- Cd4BeTe5 (I-4), (132)-oriented surface: band alignment in G0W0 (on r2SCAN's bands) ionisation energy by G0W0 6.33 eV, electron affinity by G0W0 at the most stable face 4.11 eV